Simulation summary

At the PBEsol level, orthorhombic GeS (Pnma) shows an energy of formation of -0.30 eV/atom. Measurements on GeS (Pnma) find a formation enthalpy of -69 kJ/mol, or -0.358 eV/atom (298 K).